When a (111)-oriented film of Be2B (~11 Å thick) is calculated with DFT-PBE, the unit-cell parameter a is 3.239 Å, the average nearest-neighbour interatomic distance is 1.952 Å and the geometric thickness (center to center of the outermost atoms) is 8.845 Å.